When the (001) face of Cd2 Mn1 Pd5 [C2/m] is calculated with r²SCAN (remark: on (001), with the saddle 0.16 eV below the gas), the barrier to splitting gaseous H2S in r2SCAN is 0.00 eV.

We ran r²SCAN on the (0001) face of As5 Ni2 Pt2 [P-6m2] (remark: on (0001), next to As) and found that its barrier to splitting gaseous H2S in r2SCAN is 0.31 eV, its barrier to splitting adsorbed H2S in r2SCAN is 0.47 eV, its transition-state energy for splitting H2S in r2SCAN is 0.31 eV and its energy of H2S's fragments side by side in r2SCAN is -0.47 eV.

When the (0001) surface of NiPtSn [P63/mmc] is calculated with r²SCAN (remark: on the NiSn side of (0001), with the saddle 0.01 eV below the gas), the barrier to splitting gaseous H2S in r2SCAN is 0.00 eV.

We ran r²SCAN on the (001) surface of TaNi4Pb [P4/nmm] (remark: on (001), next to Pb) and found that its barrier to splitting gaseous H2S in r2SCAN is 1.35 eV, its barrier to splitting adsorbed H2S in r2SCAN is 1.46 eV, its transition-state energy for splitting H2S in r2SCAN is 1.35 eV and its energy of H2S's fragments side by side in r2SCAN is 1.29 eV.

When the (001) face of Pd30 Rh6 Te23 [P1] is calculated with r²SCAN (remark: on the Pd3RhTe4 side of (001), with the saddle 0.40 eV below the gas), the barrier to splitting gaseous H2S in r2SCAN is 0.00 eV.

When the (100) face of As1 P1 Pd1 [P213] is calculated with r²SCAN (remark: on (100), with the saddle 0.33 eV below the gas), the barrier to splitting gaseous H2S in r2SCAN is 0.00 eV.

When the (100) face of Ni1 Pb3 Rh1 [Pnma] is calculated with r²SCAN (remark: on (100), S next to Pb, H to Rh), the barrier to splitting gaseous H2S in r2SCAN is 0.21 eV, the barrier to splitting adsorbed H2S in r2SCAN is 0.36 eV, the transition-state energy for splitting H2S in r2SCAN is 0.21 eV and the energy of H2S's fragments side by side in r2SCAN is -0.46 eV.

When the (100) surface of Co28Ni [I-43m] is calculated with r²SCAN (remark: on (100), with the saddle 0.64 eV below the gas), the barrier to splitting gaseous H2S in r2SCAN is 0.00 eV.

We ran r²SCAN on the (111) face of Ag3 Pt1 [Pm-3m] (remark: on (111), with the saddle 0.42 eV below the gas) and found that its barrier to splitting gaseous H2S in r2SCAN is 0.00 eV.

When the (111) face of CrB-type nickel monoboride is calculated with r²SCAN (remark: on (111), with the saddle 0.02 eV below the gas), the barrier to splitting gaseous H2S in r2SCAN is 0.00 eV.

We ran r²SCAN on the (100) surface of Pt3Bi2Sb [Cmcm] (remark: on (100), nearest to Pt) and found that its barrier to splitting gaseous H2S in r2SCAN is 0.02 eV, its barrier to splitting adsorbed H2S in r2SCAN is 0.35 eV, its transition-state energy for splitting H2S in r2SCAN is 0.02 eV and its energy of H2S's fragments side by side in r2SCAN is -0.47 eV.

When the (100) face of pyrite-type palladium diarsenide is calculated with r²SCAN (remark: on (100), with the saddle 0.08 eV below the gas), the barrier to splitting gaseous H2S in r2SCAN is 0.00 eV.

We ran r²SCAN on the (001) surface of Mn3Pd6Sn [C2/m] (remark: on (001), with the saddle 0.01 eV below the gas) and found that its barrier to splitting gaseous H2S in r2SCAN is 0.00 eV.

When the (001) face of Mg5 Pb1 Pd5 Rh1 [P4/mmm] is calculated with r²SCAN (remark: on (001), S nearest to Pb, H to Rh), the barrier to splitting gaseous H2S in r2SCAN is 0.36 eV, the barrier to splitting adsorbed H2S in r2SCAN is 0.52 eV and the transition-state energy for splitting H2S in r2SCAN is 0.36 eV.